{"formula": "rutile SnO2", "sg": "P42/mnm", "case": "molybdenum substituting for tin, charge +1, spin 1/2, about D2h symmetry, nucleus: Sn with 6 O at 2.05 to 2.10 Å, 3.21 Å from the atom with the most spin, mean of 2 alike", "xc": "PBEsol on HSE06 geometries", "remark": "the isotropic part lacks core polarization", "isotropic ¹¹⁹Sn hyperfine coupling constant A_iso [MHz]": -1839, "anisotropic part (A∥ − a)/2 of the ¹¹⁹Sn hyperfine interaction [MHz]": -14.5}
{"formula": "monoclinic HfO2", "case": "tin substituting for hafnium adjacent to fluorine substituting for oxygen, charge 0, spin 1/2, on the O site with 3 Hf at a mean 2.08 Å, about C1 symmetry, nucleus: Sn with 5 O at 2.05 to 2.32 Å and 1 F at 2.34 Å, part of the defect and with the most spin", "xc": "HSE06", "remark": "this charge is never the stable one; the isotropic part lacks core polarization", "isotropic ¹¹⁹Sn hyperfine coupling constant A_iso [MHz]": -25509, "anisotropic part (A∥ − a)/2 of the ¹¹⁹Sn hyperfine interaction [MHz]": -96.4}